| Crystal | Case | Theory | Remark | Result |
|---|---|---|---|---|
| SiH2Cl2/a-Al2O3, clean amorphous surface | not dissociated, surface concentration 0.90E14 cm-2 | rev-vdW-DF2//r2SCAN+rVV10 | not checked against measurements; one small patch, and a learned potential made the glass; at best metastable, as a reacted form is lower in r2SCAN+rVV10 | adsorption energy (negative if bound) -0.58 eV |
| SiF3CH3 adsorbate on Mo5Si3(110), Si-terminated | - | RPBE//rev-vdW-DF2 | the same calculation in rev-vdW-DF2 missed its lab check | adsorption energy E_ads (negative = bound) 0.11 eV; formation energy w.r.t. CH4(g) + SiH4(g) + HF(g) + H2(g) -3.26 eV |
| SF6 on GaN(0001) with the top Ga atoms 75% OH- and 25% H2O-covered | not dissociated, surface concentration 0.95E14 cm-2 | HSE06-D3//r2SCAN+rVV10 | not checked against measurements; the slab has an unscreened polarization field; the surface is metastable, as it has a lower form | adsorption energy (negative if bound) -0.19 eV |
| CH3CHCH2 adsorbate on Ni2Al3(10-11), Al-terminated | - | RPBE//rev-vdW-DF2 | the same calculation in rev-vdW-DF2 missed its lab check | adsorption energy E_ads (negative = bound) -0.94 eV; ΔEf [CH4(g)/H2(g) reference] 2.10 eV |